First-principles data

| formula | symmetry | system | theory | frequency below which heat is carried (50%) [cm-1] | frequency below which heat is carried (90%) [cm-1] |
|---|---|---|---|---|---|
| CsRbSnTeS2 | C2/m | at 300 K | r²SCAN+rVV10 | 23 | 71 |